slab of orthorhombic Hf0.5Zr0.5O2 between the (001) faces of two tungsten electrodes, with a further 6.0 O atoms per square nanometre, W atom (bonded to 1 N at 1.93 Å, 1 O at 2.03 Å and 6 W at 2.57 to 3.47 Å; bonded to the added N; in the electrode's outer plane that the polarization points towards) at N on O's site (in the electrode's outer plane that the polarization points towards) in a stack by LAK ΔSCF on r2SCAN geometries (remark: atoms' shifts narrowly missed their lab check; one small model of the interface; the stack has a lower, rebuilt form; includes a wider rearrangement of the stack; atoms move off their sites) => ΔE_B(W 4f) relative to the same atom in the defect-free system -0.18 eV
bixbyite indium oxide (space group No. 206), Mg-W pair (Mg_In–W_In), charge +2, on the In site with 6 O at 2.18 Å and the In site with 6 O at 2.13 to 2.23 Å, atom: W with 6 O at 1.85 to 2.11 Å, part of the defect by PBEsol ΔSCF on r2SCAN geometries (remark: such values missed their lab check, which had only other elements) => W 4f core-level binding energy shift relative to substitutional W on the In site in charge state +3 -0.37 eV
single-layer WSe2 with an amorphous HfO2 overlayer, W atom (bonded to 1 H at 1.88 Å and 5 Se at 2.49 to 2.53 Å; bonded to the added H; 3.1 Å into the monolayer WSe2 from the other interface) at a Se vacancy with added 2 H (charge -1; spin moment 1 μB; 2.0 Å into the monolayer WSe2 from the interface) in a stack by HSE06 ΔSCF on HSE06+D3(BJ) geometries (remark: atoms' shifts narrowly missed their lab check; one small model of the interface; the mean of any spin-split line) => ΔE_B(W 4f) relative to the same atom in the defect-free system -0.62 eV